## α-cristobalite SiO2(101) with 4.9 single silanols per nm², band of the Si-O stretch of O bonded to Hf and Si (mixed with the Hf-O stretch of O bonded to Hf and Si; one mode per cell) at the reacting site before the step O-HfI3* + NH3 → O-HfI2(NH2)* + HI (earlier: HfI4 binds at O-H and loses I as HI), 1.6 nm² cell
rev-vdW-DF2 results
mean bond distance of the stretching bonds: 1.633 Å